DFT results

- AlN, complex of S incorporated on the N sublattice and Be incorporated on the Al sublattice (SN–BeAl), charge +1, spin 1/2, about Cs symmetry, nucleus: Al with 4 N at 1.89 to 1.90 Å, 2.85 Å from the atom with the most spin: DD-PBE0 on HSE06 geometries (remark: the isotropic part lacks core polarization) isotropic ²⁷Al hyperfine coupling a 6.74 MHz, axial ²⁷Al hyperfine coupling b (A∥ = a + 2b) 0.41 MHz
- α-Al2O3, complex of Zr incorporated on the Al sublattice and Zr incorporated on the Al sublattice (ZrAl–ZrAl), charge -1, spin 1/2, about Ci symmetry, nucleus: Al with 6 O at 1.85 to 2.00 Å, 2.91 Å from the atom with the most spin, mean of 2 alike: r2SCAN on HSE06 geometries (remark: the isotropic part lacks core polarization) isotropic ²⁷Al hyperfine coupling a 7.66 MHz, axial ²⁷Al hyperfine coupling b (A∥ = a + 2b) 0.38 MHz
- rutile TiO2, complex of Mg incorporated on the Ti sublattice and Al incorporated on the Ti sublattice (MgTi–AlTi), charge 0, spin 1/2, about C1 symmetry, nucleus: Al with 6 O at 1.77 to 2.04 Å, part of the defect, 2.04 Å from the atom with the most spin: HSE06 (remark: a lower, rearranged state exists; the isotropic part lacks core polarization) isotropic ²⁷Al hyperfine coupling a -8.71 MHz, axial ²⁷Al hyperfine coupling b (A∥ = a + 2b) 1.13 MHz
- HfZrO4 in Pc, Al on Zr's site next to Ti on Hf's site, polar orthorhombic phase, Hf and Zr in alternate (001) planes, charge 0, spin 1/2, about C1 symmetry, nucleus: Al with 6 O at 1.92 to 1.98 Å, part of the defect, 1.97 Å from the atom with the most spin: DD-PBE0 on HSE06 geometries (remark: a lower, rearranged state exists; the isotropic part lacks core polarization) isotropic ²⁷Al hyperfine coupling a -22.9 MHz, axial ²⁷Al hyperfine coupling b (A∥ = a + 2b) 0.94 MHz